First-principles data

Within r2SCAN+rVV10, AlAg3Mg4 (P4/mmm, tetragonal) is found to have a density of states within about 0.4 eV of the Fermi energy of 0.281 states/eV per atom.